{"formula": "Gd8AgGa7O24", "sg": "P-1", "xc": "HSE06", "density [g/cm³]": 8.09, "energy above competing phases [meV/atom]": 83}
{"formula": "BaSrSc6Ta2Os6Sb2", "sg": "P4mm", "xc": "r²SCAN", "density [g/cm³]": 9.59, "energy above competing phases [meV/atom]": 11, "cohesive energy [eV/atom]": 6.15, "states at Fermi level [per eV per atom]": 0.39}
{"formula": "MgSiAs2", "sg": "Pna21", "xc": "r²SCAN", "density [g/cm³]": 3.57, "cohesive energy [eV/atom]": 3.45}
{"formula": "lead scandium hafnium oxide (Pb2Sc4HfO12)", "sg": "P1, #1", "xc": "r²SCAN", "density [g/cm³]": 6.93, "energy above competing phases [meV/atom]": 28}